Computed values

[DFT-r2SCAN] Ta6GaSb (space group Pm-3, #200), Nb_Ta, on 1 of 24 sublattice sites: density of states within about 0.4 eV of the Fermi energy = 0.922 states/eV per atom
[DFT-HSE06] Cs2MgBr4 (space group I4/mmm), (100) surface, 13.4 Å film: surface energy σ = 0.14 J/m2
[DFT-r2SCAN] L12 Au3Cu, Fe_Cu, on 1 of 8 sublattice sites: unit-cell parameter a = 4.017 Å, average distance from the dopant site to its 12 nearest neighbors = 2.842 Å, lattice volume change on a per-atom basis = 0.346 %
[mBEEF] BaPd3Ge (space group Imma, #74), V_Pd^× (site 2 of 2), 30-atom simulation cell, with respect to the elemental phases (remark: doubtful: it includes the strain energy of another functional's geometry): ΔE_f = 1.12 eV
[HSEsol] ordered chalcopyrite ZnSnP2: theoretical maximum gap around the Fermi energy = 1.613 eV, theoretical HOMO-LUMO gap = 1.613 eV [experiment: band gap 1.66 eV (298 K, direct)]
[optB88-vdW] HfZrPd2Ge2 (space group Pmn2_1, #31) (remark: doubtful: it includes the strain energy of another functional's geometry): ΔE_mix vs. Pnma ZrPdGe and Pnma HfPdGe = 0.102 meV per atom
[DFT-HSE06] InGa4P5 (space group I-4m2, #119), (100) facet, 7.8 Å thick film: mean NN distance = 2.359 Å, film thickness (nucleus to nucleus) = 6.439 Å, closest atom–atom distance = 2.325 Å
[DFT-HSE06] Ta4C2SbAs (space group P-6m2), (11-20) surface, 6.6 Å film: theoretical band gap E_g = 0.00 eV
[DFT-HSE06] Sc3Rh4Ga (space group R-3m, #166), Al_Ga, on 1 of 4 sublattice sites: density of states within about 0.4 eV of the Fermi energy = 0.193 states/eV per atom
[DFT-r2SCAN] rhombohedral HoOF: net magnetization = 1.33 Bohr magnetons per atom
[DFT-HSE06] CoAu2AgIn (space group P3m1), (11-20) surface, 4.3 Å film (remark: doubtful: it includes the strain energy of another functional's geometry): surface energy σ = 0.71 J/m2
[DFT-HSE06] Ta5W (space group Cmmm, #65): density of states within about 0.4 eV of the Fermi energy = 0.887 states/eV per atom
[r²SCAN+rVV10] SrMg6Ga2 (space group P4/mmm, #123), Al_Mg (site 1 of 3), on 1 of 24 sublattice sites: density of states within about 0.4 eV of the Fermi energy = 0.359 states/eV per atom
[r²SCAN+D4] CaZnAsCl (space group R-3m, #166), sheet, 1 monolayer: VBM depth below vacuum = 5.03 eV
[LAK] HfNb2VN4 (space group P3m1): density of states within about 0.4 eV of the Fermi energy = 0.298 states/eV per atom
[DFT-r2SCAN] CaPt3B (space group P-6m2, #187): unit-cell parameter a = 5.455 Å, lattice constant c = 3.004 Å
[DFT-HSE06] Zr2TiO6 (space group P42/mnm), (101) surface, 8.5 Å film: theoretical band gap E_g = 5.52 eV
[r²SCAN+rVV10+SOC] LaRh2ZnSi (space group P4/nmm, #129): density of states within about 0.4 eV of the Fermi energy = 0.419 states/eV per atom
[HSE06+D3(BJ)] GeSeTe (space group P3m1), sheet, 3 layers: theoretical band gap E_g = 0.00 eV
[DFT-HSE06] MgScCu2Ga2 (space group P-3m1), (11-20) surface, 6.4 Å film: theoretical band gap E_g = 0.00 eV
[DFT-PBEsol] PbSnSe2 (space group P2/m, #10), S_Se (site 4 of 4), on 1 of 16 sublattice sites: unit-cell parameter a = 8.471 Å, unit cell dimension b = 6.005 Å, lattice constant c = 9.485 Å, average distance from the dopant site to its 6 nearest neighbors = 2.949 Å, lattice volume change on a per-atom basis = -0.635 %
[SevenNet-l3i5 (machine-learned potential)] Mg3Y3RhPd2 (space group P-62m, #189): lowest ω_opt(Γ) (< 0 if imaginary) = 79.19 1/cm
[r²SCAN+D3(BJ)-ATM] AlVO4 (space group P2/c, #13), Mg_Al, on 1 of 4 sublattice sites: total spin magnetic moment of the cell = 1 Bohr magnetons, highest spin magnetic moment among all atomic sites = 0.425 Bohr magnetons
[MS-PBEl] Hf2Cu2GeSiSb2 (space group P-4m2, #115): theoretical band gap E_g = 0.00 eV
[DFT-PBEsol] ZrFeZn4 (space group F-43m, #216), Ru_Fe, on 1 of 4 sublattice sites: energy of substitution = -1.27 eV
[vdW-DF-C09] Mg12Zn2In3Ga (space group P-6, #174): density of states within about 0.4 eV of the Fermi energy = 0.382 states/eV per atom
[DFT-r2SCAN] Nb2Co3Cu (space group Ama2), (010) surface, 12.3 Å film: vacuum work function = 4.17 eV
[AM05] NaCuBrI (space group P3m1, #156), (11-20) facet, 6.5 Å thick film: CBM depth below vacuum = 2.63 eV
[DFT-r2SCAN] CuPtF6 (space group P-31c, #163) (remark: doubtful: the cells may differ in a second way, such as a distortion that only some of them made, so their differences needn't come from the stated change): density of states within about 0.4 eV of the Fermi energy = 0.340 states/eV per atom
[DFT-HSE06] MnPbTeO6 (space group P312, #149), (11-20) facet, 10.2 Å thick film (remark: not the ground state): net magnetization = 0.33 Bohr magnetons per atom
[DFT-HSE06] CsBiNb2O7 (space group Pmc21), neutral O interstitial, 44-atom cell, from the pure elements: ΔE_f = 0.79 eV
[DFT-PBEsol] Mn2Co3Ga (space group P-3m1), neutral Mn-on-Co antisite (next to 3 Ga and 5 Mn), 36-atom cell (remark: doubtful): average outward movement of the atoms coordinating the defect site = 0.018 Å, maximum host-atom displacement = 0.053 Å